- RuPb2(100) slab (P42/mnm, tetragonal), thickness t = 16.8 Å: PW91 calculated band gap 0.00 eV
- ScZnInO4 (R3m, rhombohedral), neutral vacancy on the In sublattice, 28-atom supercell, elemental reference states: MACE-MPA-0 (machine-learned potential) formation energy 7.30 eV
- FeB, (001) slab, thickness ≈ 8 Å, Co substituted for the outermost Fe: PBEsol net magnetic moment 0.65 μB/atom
- MgSnN2(11-20) slab (P-6m2, hexagonal), thickness t = 5.6 Å: SevenNet-0 (machine-learned potential) surface energy 1.18 J/m2
- FeTeS(100) slab (Pmn21, orthorhombic), thickness t = 7.2 Å: LAK (remark: doubtful: it includes the strain energy of another functional's geometry) surface energy 0.94 J/m2
- alpha-Hg2MoO4, 2D form, 2-layer stack: HSE06@PBE calculated band gap 3.07 eV
- ordered Si0.5Ge0.5(100) slab (Pmma, orthorhombic), 9.8 Å thick hydrogen-passivated film: PBEsol calculated smallest direct gap 1.026 eV
- HfTaSi(110) slab (Fmmm, orthorhombic), thickness t = 8.9 Å: PBE density of states within about 0.2 eV of the Fermi level 0.770 states/eV per atom